According to r2SCAN+rVV10, the reaction Si-H + H2 → Si-H + H2 of one molecule with one Si-H bond in a-SiN:H with 20 at.% H (Si44N62H26 model) (at one 1.49 Å bond picked for a low transition state, with the attacked Si bonded to 1 H and 3 N, and the leaving H to 1 Si, before the molecule comes) (remark: the glass is a bond-switching model) has a Bader charge on the attacked Si atom of 3.00 e and a QTAIM charge of the leaving H atom of -0.69 e. At the harmonic transition-state theory on optB88-vdW//rev-vdW-DF2 level, the reaction AlH(acac)* → Al(acac)* + H* on Al/Sc-terminated Al3Sc(111) (acac: acetylacetonate) (remark: the same calculation in rev-vdW-DF2 missed its lab check on barriers) shows a log10(k_f/s⁻¹) at 200 °C of 8.5, a log10(k_f/s⁻¹) at 300 °C of 9.2, a log10(k_f/s⁻¹) at 400 °C of 9.6 and a 300 °C reverse rate constant per site at unit coverages, log10(k/s⁻¹) of 9.4.